DFT results

[BEEF-vdW against the same mixture] KSiH3 (potassium silanide) (Pnma), compare: mixture (remark: relaxed again to a volume 12% larger than its try's): BEEF-vdW decomposition energy ΔEd (compound minus competing-phase mixture) = 15 meV atom⁻¹
[DFT-r2SCAN] SrPdSi (P213): formation enthalpy = -0.81 eV atom⁻¹
[DFT-r2SCAN] Ra9Pr4W11O48 (P1): density ρ = 7.31 g/cm3, energy relative to competing phases = 13 meV atom⁻¹
[r²SCAN+U+rVV10] CaFe2O4 (Fd-3m): formation enthalpy = -2.11 eV atom⁻¹ [measured: CaFe2O4 (Pnma): formation enthalpy = -1476.5 kJ/mol (298 K)]
[DFT-r2SCAN] Re2NiIr (Cmcm): formation enthalpy = -0.14 eV atom⁻¹
[r²SCAN+U+V (U and V by linear response)] CrThS3 (Pnma), element: Cr: fundamental gap from Hubbard-corrected r2SCAN (r2SCAN+U+V) = 2.39 eV
[DFT-r2SCAN] YScPd (Pnma): density ρ = 5.81 g/cm3, energy relative to competing phases = -10 meV atom⁻¹, cohesive energy Ec = 4.74 eV atom⁻¹, N(EF) = 1.07 per eV per atom
[r²SCAN+U] Na2FeCl4 (Pbam): cell volume per atom = 22.0 A^3/atom